DFT results

Formula, Case, Method, Remark, Quadrupole coupling C_Q of ¹¹⁵In [MHz]
"InGaZnO4 (amorphous, low density, 5.53 g/cm³)", "In atom (bonded to 6 O at 2.06 to 2.42 Å), quenched structure 7, no defects", LAK on r2SCAN geometries, "such values missed their lab check, which had only other elements; a learned potential made the glass", -226